Computed values

β-Si3N4(0001) with NH2 and NH coverages of 6.0 and 6.0 nm⁻², band of the wag of NH2 bonded to Hf and Si (one mode per cell) at the reacting site before the step N-Hf(NH2)(NMe2)2* + NH3 → N-Hf(NH2)2(NMe2)* + HNMe2 (earlier: Hf(NMe2)4 binds at N-H and loses NMe2 as HNMe2, then NH3 replaces the grafted group's NMe2 with NH2, releasing HNMe2), 1.5 nm² cell by DFT-PBEsol (remark: not checked against measurements; rough, from few k-points) → infrared intensity (per cell, summed over both in-plane directions) 210 km/mol
GaP (F-43m) with Ge replacing 1.56% of the P atoms (3.9×10²⁰ cm⁻³), periodic array of neutral dopants, at the undoped r2SCAN lattice, no spin-orbit coupling by LAK on r²SCAN geometries (remark: not checked against measurements; its carriers are neither clearly free nor bound; the valence band edge is ill-defined) → shift on doping of the lowest level into which the valence band edge splits -0.270 eV, spectral weight of the lowest level into which the valence band edge splits 26 %, shift on doping of the second-lowest level into which the valence band edge splits 0.171 eV, spectral weight of the second-lowest level into which the valence band edge splits 73 %
a 6-atom Nb cluster on Ti(0001), lowest form found, unreacted with the surface by RPBE (remark: the same calculation in r2SCAN+rVV10 missed its lab check; the slab's magnetism may be an artefact) → binding energy per atom against isolated adatoms (positive if bound) 0.84 eV, energy to detach one atom as an isolated adatom 1.08 eV, energy per atom relative to the bulk metal 0.58 eV, binding energy per atom against free atoms (positive if bound) 5.80 eV, energy to split into adsorbed clusters of 4 and 2 atoms 0.96 eV, energy to split into adsorbed clusters of 3 and 3 atoms 0.76 eV
initially bare NbN(100), after replacing 1.3 N per nm² by 3 F each, 0.78 nm² cell by r²SCAN+rVV10 → number of broken back bonds in the cell 0
o-HfO2 (Pca2_1), complex formed by F on the O site and Zr on the Hf site, charge 0, spin 1/2, on the O site with 3 Hf at a mean 2.10 Å, about C1 symmetry, nucleus: Hf with 7 O at 2.06 to 2.25 Å, 3.22 Å from the atom with the most spin by hybrid DFT (HSE06) (remark: hardly checked against measurements for such a metal; the electron may be partly the host's own; the isotropic part lacks core polarization) → isotropic ¹⁷⁷Hf hyperfine coupling a -10.0 MHz, axial ¹⁷⁷Hf hyperfine coupling b (A∥ = a + 2b) 3.30 MHz
gas-phase protolysis SiCl(CH3)3 + CH3C(O)OH → Si(CH3)3(OC(CH3)(O)) + HCl by PBE0-D3(BJ)//ωB97X-D3(BJ) (remark: the same calculation in ωB97M-V missed its lab check on activation energies) → activation enthalpy at 298 K (from separated reactants, singlet path) 85.1 kJ/mol
Cu (Fm-3m), randomly placed Zn atoms on Cu sites, 12.0 per 100 lattice sites, atoms at rest, averaged over directions by r²SCAN + Kubo-Greenwood on PBEsol geometries → residual resistivity 1.9 μΩ cm, residual resistivity per defect concentration 0.16 μΩ cm per % of sites
NbBr5···H2O2 precursor complex on the gas-phase protolysis pathway to Nb(OOH)Br4 + HBr, singlet by ωB97X-D3(BJ) → entropy at 298 K and 1 bar relative to the separated reactants -154.1 J/(mol K), total Hirshfeld charge on the first reactant's atoms -0.10 e
Si(100)-(2×1), with one Cl on each dimer atom, etch step (*Si)2(*SiCl)SiCl + Cl(g) → (*Si)2SiCl2 + *SiCl• (Cl• breaking the Si-Si dimer bond; biaxially strained by -2%), 1.14 nm² cell by r²SCAN+rVV10 (remark: without the halogen atom's spin-orbit coupling) → zero-point correction to the adsorption energy before reaction 0.01 eV, zero-point correction to the reaction energy (from the separated reactants to the product) 0.03 eV
an O vacancy near the interface of SiO2 on 4H-SiC(1-100), 2.0 Å into the amorphous SiO2 from interface 1, at a site bonded to 2 Si by hybrid DFT (HSE06) (remark: one site in one model) → net spin moment (charge state -2) 0.00 μB, shortest distance across the vacancy, Si-Si (charge state -2) 4.78 Å
SiH2Cl2 adsorbed on Si-terminated PtSi(011) (axes b < a < c) precovered with 17.7 Pt per nm², 1.58 nm² cell by rev-vdW-DF2 (remark: an adsorbed state may be short-lived; it may split as it lands) → net Bader charge on the adsorbate 0.08 e, work function change on adsorption -0.46 eV, highest harmonic wavenumber of the adsorbate 2197 cm-1
reaction [Au(C3H4N2)(H2O)3]³⁺ ⇌ [Au(C3H4N2)(OH)(H2O)2]²⁺ + H⁺ in aqueous solution, ligand, in any protonation state: pyrazole by PBE0-D3(BJ)/SMD//B3LYP-D4 with no outer waters and a literature proton hydration energy (remark: the same calculation in ωB97M-V/SMD missed its lab check; the method's mean absolute error on like measurements is 4.1 log units) → pKa at 25 °C -15.9
the reaction Ru(EtCp)(dmpd)* + O* → Ru(CH3C(CH2)CHC(CH2)CH2)(EtCp)* + OH* on Ru(10-15), dmpd: 2,4-dimethylpentadienyl by harmonic transition-state theory on rev-vdW-DF2 (remark: this method missed its lab check on barriers; the barrier may be far too high, as the path may not begin at the reactant's lowest pose) → log10 of the forward rate constant in s⁻¹ (200 °C, per site at unit coverages) -3.9, log10 of the forward rate constant in s⁻¹ (300 °C, per site at unit coverages) -1.2, log10 of the forward rate constant in s⁻¹ (400 °C, per site at unit coverages) 0.7
4H-SiC (P63mc), C on Si's site next to Si on C's site, 4H polytype, charge +1, spin 1/2, on the hexagonal site of C and the quasi-cubic site of Si, about Cs symmetry, nucleus: Si with 4 C at 1.88 to 1.90 Å, 4.84 Å from the atom with the most spin, mean of 2 alike by DD-PBE0 on HSE06 geometries → net spin on the atom (in its Voronoi cell) 0.017 electrons
amorphous GaZnO_x (Ga/Zn = 1/1), O atom (bonded to 2 Ga and 2 Zn; 3.87 Å from the defect) at an O vacancy holding two H (charge +2; as one H on metal and a hydroxyl; the missing O was bonded to 2 Ga and 1 Zn; nearest metals Ga at 1.7 Å, Ga at 1.9 Å, Zn at 2.3 Å, Zn at 2.7 Å and Ga at 3.4 Å) by HSE06 on r²SCAN geometries (remark: such values missed their lab check; a learned potential made the glass) → quadrupole coupling C_Q of ¹⁷O 2.89 MHz
bare Pt(111) substrate, ordered monolayer of the phosphonic acid C6H7O3P (R-PO(OH)2 → RPO3H* + ½ H2, R = phenyl), 5 molecules per nm², 2 per cell by optB88-vdW on rev-vdW-DF2 geometries (remark: not checked against measurements; noisy by about 0.05 eV) → work function of the uncoated surface 5.98 eV
amorphous In-Ga oxide (In:Ga = 2:1), Ga atom (bonded to 5 O at 1.87 to 2.03 Å), defect-free, quenched sample 5 by DFT (r2SCAN) (remark: such values missed their lab check; a learned potential made the glass) → quadrupole coupling C_Q of ⁷¹Ga -20.1 MHz, field-gradient asymmetry η 0.78
amorphous Ga2O3, O atom (bonded to 3 Ga; 3.28 Å from the defect) at interstitial H (charge -1; as a hydroxyl; nearest metals Ga at 2.5 Å, Ga at 2.6 Å, Ga at 3.1 Å, Ga at 3.1 Å and Ga at 3.2 Å) by LAK on r²SCAN geometries (remark: such values missed their lab check; a learned potential made the glass; metals trap two of the electrons; includes a lasting rearrangement of the glass) → quadrupole coupling C_Q of ¹⁷O 5.92 MHz
dimerized Ge(100)-(2×1) with one terminal Ge-F bond per dimer atom, etch step (*Ge)2(*GeF)GeF + H2O(g) + H2O(g) → (*Ge)2(*GeF)Ge(OH) + HF(g) + H2O(g) (H2O replacing F, with a second H2O as the proton's relay), 1.28 nm² cell by HSE06-D3(BJ)//r²SCAN+rVV10 with a ωB97M-V cluster correction (remark: not checked against measurements) → co-adsorption energy of both molecules before reaction (negative if bound) -1.36 eV, reaction energy (from the separated reactants to the separated products) 0.16 eV, reaction energy (from the separated reactants to the adsorbed products, before desorption) -1.12 eV, desorption energy of both gaseous products 1.28 eV
HfZrO4 (Pc), Ti on Hf's site next to Y on Hf's site, polar orthorhombic phase, Hf and Zr in alternate (001) planes, charge 0, spin 1/2, about C1 symmetry, nucleus: Ti with 7 O at 1.87 to 2.35 Å, part of the defect, 2.14 Å from the atom with the most spin by r²SCAN on HSE06 geometries (remark: a lower, rearranged state exists) → net spin on the atom (in its Voronoi cell) -0.033 electrons
one H atom captured in an O vacancy in a-InHfZnO_x (In:Hf:Zn = 3:1:2), Fermi level at the conduction band minimum, against ½O2 and ½H2 by HSE06 (relaxed in HSE06) (remark: a learned potential made the glass; not checked against measurements) → standard deviation over sites of the formation energy (charge +1) 0.27 eV
an N vacancy with added O near the interface of Si3N4 on the polar faces of GaN, 1.5 Å into the amorphous Si3N4 from interface 1, the Ga face, (0001), of GaN against Si3N4 by hybrid DFT (HSE06) (remark: one site in one model; the defect moves or rebonds away from this site; not checked against measurements) → passivation reaction energy (negative if exothermic) exchanging atoms with O2 molecules (Fermi level at mid-gap of GaN) -4.97 eV, passivation reaction energy (negative if exothermic) from H2O, releasing H2 (Fermi level at mid-gap of GaN) -2.35 eV
amorphous InGaZnO4 with 6.9 OH/nm², band of the Sn-O stretch of OH bonded to Sn (one mode per cell) at the reacting site after the step O-SnMe3* + H2O → O-SnMe2(OH)* + CH4 (earlier: SnMe4 binds at O-H and loses Me as CH4), 1.2 nm² cell by DFT-PBEsol (remark: not checked against measurements; one small patch, and a learned potential made the glass; another conformer than in r2SCAN+rVV10; the product may have lower forms; rough, from few k-points) → infrared intensity (per cell, summed over both in-plane directions) 170 km/mol
clausthalite (PbSe), Pt on the Pb site, with the pure elements as reservoirs by hybrid DFT (HSE06) (remark: a hybrid suits this metal reservoir poorly; not checked against measurements) → formation energy with Fermi level in mid gap 1.73 eV, most stable charge with Fermi level in mid gap 0.00 e, formation energy with Fermi level at valence band top (charge 0) 1.73 eV